The B-Na pair (B(Si)–Na(i)) in low quartz (SiO2) (charge -1, spin 1/2, about C1 symmetry, nucleus: Si with 4 O at 1.66 to 1.75 Å, with the most spin) was studied in r2SCAN on HSE06 geometries (remark: this charge is never the stable one; the isotropic part lacks core polarization), where its isotropic ²⁹Si hyperfine coupling a equals -962 MHz and its axial ²⁹Si hyperfine coupling b (A∥ = a + 2b) equals -37.1 MHz.
A Si atom (bonded to 1 P at 2.33 Å and 3 Si at 2.37 to 2.42 Å; bonded to the added P; 1.6 Å into the Si from the interface) at a Si dangling bond (backed by two Si and one O) with P in place of the Si (charge 0; 0.4 Å into the Si from the interface) in a stack of HfO2 on Si(001) was studied in r2SCAN ΔSCF on HSE06 geometries (remark: atoms' shifts narrowly missed their lab check; one small model of the interface; the frozen core made Si's shifts 12% too large in test molecules), where its core-level Si 2p binding-energy shift (relative to the same atom without the defect) equals 0.27 eV.
Within r2SCAN+rVV10, interstitial Re inside the layer in free-standing monolayer 2H-WSe2 (remark: the same atoms are lower as another defect; its charges may be different centres; such values missed their lab check) is found to have a transition level above valence band (+2/+1) of -0.42 eV, a transition level below conduction band (+2/+1) of 2.12 eV, a transition level relative to the vacuum level (+2/+1) of -5.76 eV, a transition level above valence band (+1/0) of 0.53 eV, a transition level below conduction band (+1/0) of 1.18 eV and a transition level relative to the vacuum level (+1/0) of -4.82 eV.
An O atom (bonded to 2 In and 2 Zn; 2.98 Å from the defect) at interstitial H (charge -1; as H on metal; nearest metals Zn at 1.6 Å, In at 2.3 Å, In at 2.6 Å, Zn at 3.7 Å and Ga at 3.7 Å) in amorphous 3:1:1 indium-gallium-zinc oxide was studied in LAK on r2SCAN geometries (remark: such values missed their lab check; a learned potential made the glass; usually not the lowest form at this charge; includes a lasting rearrangement of the glass), where its quadrupole coupling C_Q of ¹⁷O equals 2.58 MHz.
Within rev-vdW-DF2 with spin-orbit coupling, a 6-layer WS2 slab with layer registry AbA BcB CaC AbA CaC BcB, anions in capitals (sites lettered from the bottom, anions in capitals) (remark: not checked against measurements) is found to have a mean electrostatic potential at layer 2's atoms minus layer 1's (from the bottom) of -51.6 mV, a mean electrostatic potential at layer 3's atoms minus layer 2's (from the bottom) of -60.6 mV, a mean electrostatic potential at layer 4's atoms minus layer 3's (from the bottom) of -59.7 mV, a mean electrostatic potential at layer 5's atoms minus layer 4's (from the bottom) of 59.6 mV and a mean electrostatic potential at layer 6's atoms minus layer 5's (from the bottom) of 51.7 mV.
The reaction Si-N + H2 → Si-H + H-N of one molecule with one Si-N bond in amorphous phase of Si4O5N2 (at one 1.8 Å bond picked for a low transition state, with the attacked Si bonded to 3 N and 1 O, and the leaving N to 3 Si at angles of 88° and 129° to the bond, at the transition state) was studied in r2SCAN+rVV10 (remark: a learned potential made the glass), where its Bader charge of the attacked Si equals 3.09 e, its Bader charge of the leaving N equals -2.17 e, its Bader charge of the molecule's attacking H equals -0.39 e and its Bader charge of the transferred H equals 0.24 e.
P_Zr substitutional defect in amorphous Zr41Si11N48 (mean over sites) was studied in PBEsol on r2SCAN geometries (remark: not checked against measurements; a learned potential made the glass; some hops differ from the host atom's; some hops don't start from their lowest state; sites were chosen for an easy hop of the host's atom), where its binding energy to a neighbouring Zr vacancy (positive if they attract) equals 0.18 eV and its activation energy of the vacancy hop relative to Zr's own (barrier difference less binding) equals -1.15 eV.
a single V adatom on Pd(100) was studied in transition-state theory on r2SCAN+rVV10 with PBEsol's prefactor (remark: this method missed its lab check on barriers; the adatom is metastable, as it's lower once it enters or rearranges the surface; the slab's magnetism may be an artefact; the prefactor is assumed, and may be tenfold off; only a scale, as the barrier is under 3 kT), where its rate per path of exchange with a surface atom (100 °C) equals 5.6e+11 s⁻¹, its rate per path of exchange with a surface atom (250 °C) equals 1.1e+12 s⁻¹ and its rate per path of exchange with a surface atom (400 °C) equals 1.7e+12 s⁻¹.
An In atom (bonded to 5 O; 3.77 Å from the defect) at an O vacancy (charge +2; the missing O was bonded to 1 In, 1 Ga and 2 Zn; nearest metals Ga at 2.3 Å, Zn at 2.3 Å, Zn at 2.5 Å, In at 2.6 Å and Zn at 3.1 Å) in amorphous 3:2:1 indium-gallium-zinc oxide was studied in r²SCAN (remark: such values missed their lab check, which had only other elements; a learned potential made the glass; the sign means little, as η is near 1), where its quadrupole coupling C_Q of ¹¹⁵In equals -295 MHz and its field-gradient asymmetry η equals 1.
Within r2SCAN molecular dynamics, the recoil ejection of F from the surface of bare amorphous InGaZnO4 plus 3.4 HF/nm² (kick along the outward normal to the F atom, which has 1 F-In bond to the surface and lies 0.90 Å below the highest atom, 1.16 nm² cell at 0 K) (remark: not checked against measurements; the fragment may still share charge with the slab where its flight was stopped; a weaker kick sends it skimming sideways, and might free it in the end; a learned potential made the glass) is found to have a threshold recoil energy of 6.27 eV and a ratio of the threshold recoil energy to the frozen-atom removal energy of 1.19.
Within HSE06 on r2SCAN+rVV10 geometries, rock salt AlN with Y on 16.7% of the cation sites (stress-free, one quasi-random Al40Y8N48 cell) (remark: the same calculation in r2SCAN+rVV10 missed its lab check) is found to have an energy relative to the wurtzite phase of 415.9 meV per formula unit.
Within rev-vdW-DF2 on r2SCAN+rVV10 geometries, the reaction Zr-O + H2S → Zr-SH + H-O of one molecule with one Zr-O bond in amorphous phase of ZrO2 (at one 1.96 Å bond picked for a low product, with the attacked Zr bonded to 6 O, and the leaving O to 2 Zr at an angle of 146° to the bond) (remark: not checked against measurements; a learned potential made the glass; other bonds change too; the search is unsure in glasses with a metal) is found to have an energy of the molecule beside the bond before it reacts (relative to the free gas and the empty glass) of 0.89 eV.
the reactant complex of the gas-phase abstraction Rh(C2H4)2(acac) + Br → Rh(CH3C(O)CHC(CH2)O)(C2H4)2 + HBr (doublet; acac: acetylacetonate) was studied in PBE0-D3(BJ)//ωB97X-D3(BJ) (remark: not checked against measurements), where its enthalpy at 298 K relative to the separated reactants equals -138.0 kJ/mol.
Within GGA-PBEsol, anatase TiO2 with 2 Zn for Ti and 4 Sb for Ti in 12 formula units (lowest arrangement found, stress-free, space group Cc) (remark: not checked against measurements) is found to have a lowest zone-center optical phonon (36-atom cell, no LO-TO splitting) of 86 cm-1 and a highest zone-center optical phonon (36-atom cell, no LO-TO splitting) of 826 cm-1.
The 13 non-hydroxyl O atoms (those within 4 Å of the defect) at interstitial H (charge +1; as a hydroxyl; nearest metals Ga at 2.4 Å, Ga at 2.4 Å, Ga at 2.8 Å, Zn at 2.9 Å and Ga at 3.0 Å) in amorphous 1:4:1 indium-gallium-zinc oxide was studied in r²SCAN (remark: not checked against measurements; a learned potential made the glass; without the cell's charged background, about 0.2 eV higher per unit of positive charge), where its mean initial-state O 1s binding-energy shift (relative to the same atoms without the defect) equals 0.01 eV.
Within r2SCAN on HSE06 geometries, vanadium (V, which isn't a vacancy) on Al's site in α-Al2O3 (R-3c) (charge 0, spin 1, about C3 symmetry, nucleus: V with 6 O at 1.94 to 2.03 Å, part of the defect and with the most spin) is found to have a net spin on the atom (in its Voronoi cell) of 1.816 electrons.
RuCl3 on Ru/Si-terminated RuSi(110) (CsCl type) with 14.4 Si/nm² precoverage (0.97 nm² cell) was studied in rev-vdW-DF2 (remark: this method missed its lab check on clean surfaces; the surface itself rearranges; the layer rearranges into a higher form than its reference, and a lower one may exist; an adsorbed state may be short-lived), where its adsorption energy (negative if bound) equals -5.36 eV and its change in adsorption energy from the clean surface (positive if weaker) equals -0.99 eV.
Within CCSD(T)//ωB97X-D3(BJ), the gas-phase dissociative ionization e⁻ + Ru(allyl)I(CO) → Ru(allyl)(CO)⁺ + I + 2 e⁻ (remark: not checked against measurements; some of this molecule's thresholds have a large triples correction) is found to have a thermochemical threshold energy at 0 K of 9.94 eV.
the gas-phase ligand exchange Ni(CH2CHCH2)Cp + SiH(CH3)3 → NiHCp + Si(CH2CHCH2)(CH3)3 was studied in PW6B95-D3(BJ)//ωB97X-D3(BJ) (remark: not checked against measurements; part of the path wasn't followed, so the barrier may be higher), where its activation enthalpy at 298 K (from separated reactants, singlet path) equals 108.6 kJ/mol.
Within RPBE//r2SCAN+rVV10, the removal of one surface atom as SiI(g) on H-terminated Si(110) (one H per top Si atom) with 4.8 H per nm² replaced by I (1.25 nm² cell) (remark: not checked against measurements; an upper bound) is found to have a removal energy (at the easiest site found, with any ligands taken from the surface) of 3.64 eV.
SiH3CH3* → SiH2CH3* + H* on Nb-precovered, Si-terminated NbSi2(10-12) (16.9 Nb/nm²) (1.53 nm² cell) was studied in optB88-vdW//rev-vdW-DF2 (remark: the same calculation in rev-vdW-DF2 missed its lab check on clean surfaces' barriers; the surface itself rearranges; the layer rearranges into a lower form than its reference; an adsorbed state may be short-lived; the layer is metastable; no saddle, as the path falls straight to the products), where its energy of the proposed path's top above the separately adsorbed products equals 1.05 eV.
Within r2SCAN on r2SCAN+rVV10 geometries, a free-standing rutile (P42/mnm) SnO2(110) slab with 4 cation layers (2×1 cell, with 2 NH3 taken up on each face per 43 Å² cell) (remark: not checked against measurements) is found to have a surface energy (mean of both faces, relative to the crystal and free NH3 at 0 K) of 0.09 J/m2, an energy relative to the bulk rutile (P42/mnm) phase and free NH3 at 0 K of 28.8 meV per cation and an energy change from the bare film (per NH3 taken up, negative if favorable) of -1.634 eV.
the reaction FeI2(CO)2(g) + e⁻ → FeI2(CO)⁺(g, rearranged) + CO(g) + 2e⁻ was studied in CCSD(T)//ωB97X-D3(BJ) (remark: not checked against measurements; a ground state's spin is unsure), where its thermochemical threshold energy at 0 K equals 9.61 eV.
A substitutional Bi impurity at the Se site in cubic ZnSe was studied in DD-RSH-CAM (remark: this method missed its lab check on levels), where its emission width at 300 K (hole capture at charge -1) equals 0.34 eV.
Within r2SCAN on r2SCAN+rVV10 geometries, the reaction Ge-Se + H2O → Ge-OH + H-Se of one molecule with one Ge-Se bond in amorphous phase of GeSe2 (at one 2.4 Å bond picked for a low product, with the attacked Ge bonded to 4 Se, and the leaving Se to 1 Se and 1 Ge at an angle of 108° to the bond) (remark: not checked against measurements; a learned potential made the glass) is found to have an energy of the molecule beside the bond before it reacts (relative to the free gas and the empty glass) of -0.02 eV.
Within a mean-field microkinetic model on optB88-vdW//rev-vdW-DF2 (worse than guessing on published processes), thermal ALD of MoSi2 on Mo/Si-terminated tetragonal MoSi2(110) from MoF5, then SiHCl3, then H2 (doses: 10 Pa for 2 s then 100 Pa for 10 s then 100 Pa for 10 s, with 5 s purges) (remark: this model missed its lab check; growth from the precursor alone may be false; some by-products' volatility is assumed; self-limited growth) is found to have a net Mo growth per cycle (100 °C) of 4.2 atoms/nm² and a net Si growth per cycle (100 °C) of 8.5 atoms/nm².
Within r²SCAN, Ni on Zn's site in ZnTe (F-43m) (net spin 2 μB at charge 0 and 1 μB at charge -1) (remark: this method missed its lab check) is found to have a transition level above valence band (0/-1) of 0.89 eV and a transition level below conduction band (0/-1) of 0.91 eV.
Within r²SCAN, one F atom captured by the C monovacancy in trigonal C1 Ta2 (P-3m1) (F next to 6 Ta) (remark: not checked against measurements) is found to have a binding energy of interstitial F to the vacancy (positive if they attract, without zero-point energy) of 1.02 eV and a binding energy of interstitial F to the vacancy (positive if they attract, with zero-point energy) of 1.08 eV.
Si2Cl6 adsorbed on Si-terminated CoSi2(111) precovered with 1.8 PF3 per nm² (1.12 nm² cell) was studied in r2SCAN+rVV10//rev-vdW-DF2 (remark: the same calculation in rev-vdW-DF2 missed its lab check on clean surfaces), where its adsorption energy (negative if bound) equals -0.63 eV and its change in adsorption energy from the clean surface (positive if weaker) equals -0.12 eV.
An O atom (bonded to 4 Zn; 3.09 Å from the defect) at an O vacancy holding one H (charge +1; as H on metal; the missing O was bonded to 1 In and 3 Zn; nearest metals Zn at 2.0 Å, Zn at 2.2 Å, In at 2.6 Å, Zn at 2.7 Å and Zn at 3.2 Å) in In-Zn-O in the amorphous phase (In:Zn at. ratio 1:5) was studied in HSE06 on r2SCAN geometries (remark: such values missed their lab check; a learned potential made the glass; the sign means little, as η is near 1), where its quadrupole coupling C_Q of ¹⁷O equals 2.53 MHz.
Ge on Al's site next to Zn on Al's site in wurtzite AlN (P63mc) (charge +1, spin 1/2, about C1 symmetry, nucleus: N with 3 Al at 1.85 to 1.89 Å and 1 Zn at 1.95 Å, 3.29 Å from the atom with the most spin) was studied in HSE06, where its isotropic ¹⁴N hyperfine coupling a equals 2.48 MHz, its axial ¹⁴N hyperfine coupling b (A∥ = a + 2b) equals 3.59 MHz, its quadrupole coupling eQVzz/h of ¹⁴N equals 1.09 MHz, its field-gradient asymmetry η equals 0.40, its net spin on the atom (in its Voronoi cell) equals 0.067 electrons and its net s spin on the atom (in its PAW sphere) equals 0.002 electrons.
Within rev-vdW-DF2, an ordered monolayer of the carboxylic acid C9H18O2 (R-COOH → RCOO* + ½ H2, R = octyl) on bare Rh(111) (4.02 molecules per nm², 1 per cell) is found to have a number of gauche bonds in the tails of 0 per cell, a mean number of bonds to the surface of 2 per molecule and a mean bond length from the molecule's O to the surface's Rh of 2.08 Å.